Calculated properties

Calculations on the (100) facet of trirutile nickel tantalate (9.5 Å film) with HSE12s yield a net magnetic moment μ of 0.22 μB/atom.

Calculations on FeMnS₂ in #115 with r2SCAN+D3(BJ) yield a net magnetic moment μ of 1.80 μB/atom.

Calculations on the (11-20) facet of Cu₂Ni₂Ru in #166 (6.4 Å film) with hybrid DFT (HSE06) yield a net magnetic moment μ of 0.62 μB/atom.

With BEEF-vdW, we obtain for the (100) facet of IrFe₂ in #12 (12.5 Å film) a net magnetic moment μ of 2.06 μB/atom.